First-principles data

Within PBEsol, tetragonal magnesium antimonate [No. 136] (remark: without LO-TO splitting) is found to have a maximum zone-center phonon frequency (no LO-TO splitting) of 775 cm⁻¹. Within PET-OMAD-S (machine-learned potential), zinc-blende molybdenum mononitride is found to have a relative total energy (P63mc phase taken as zero) of 413.3 meV atom⁻¹. Within HSE06, a freestanding sheet of BrGe2IP2Sn2 (+0.75% biaxial strain in its plane) (remark: doubtful: the k-points may have missed a band edge, or a crossing of bands) is found to have a computed energy gap of 1.45 eV. Within PBE, tetragonal Hf4N3 [No. 139] (remark: doubtful: it includes the strain energy of another functional's geometry) is found to have a formation enthalpy of -1.62 eV/atom. Within PBE, β-Ge3N4 [P63/m] (+1.2% biaxial strain in the (0001) plane) is found to have a strain-induced change in total energy of 4.323 meV atom⁻¹ and a mean in-plane normal stress in the tension-positive convention of 4.412 GPa. Within AM05, tetragonal Al2C2Ti3Y3 [No. 99] is found to have a computed energy gap of 0.00 eV. Within PBEsol, tetragonal Ba2O6SnZr [No. 123] (-1% uniaxial strain along [001]) (remark: doubtful) is found to have an orientationally averaged effective hole mass (harmonic average) of 1.125 m_e. orthorhombic Au2CuMn3Sn2 [No. 38] (+1% uniaxial strain along [100]) was studied in PBE, where its a equals 4.548 Å, its b-axis lattice constant equals 5.895 Å, its lattice parameter c equals 10.17 Å, its theoretical density equals 10.47 g/cm³, its mean nearest-neighbour distance equals 2.809 Å and its shortest Au–X distance (X in the first shell) equals 2.813 Å.